First-principles data

Crystal  System  Theory  Mean Born effective charge of Ga (perpendicular to c) [e]  Mean Born effective charge of Ga (along c) [e]  Mean Born effective charge of Zn (perpendicular to c) [e]  Mean Born effective charge of Zn (along c) [e]  Mean Born effective charge of Zr (perpendicular to c) [e]  Mean Born effective charge of Zr (along c) [e]
wurtzite GaN with 8.33% Zn and 8.33% Zr on the cation sublattice  stress-free, one quasi-random Ga40Zn4Zr4N48 cell  r2SCAN+rVV10  2.68  2.80  1.92  2.11  3.83  4.44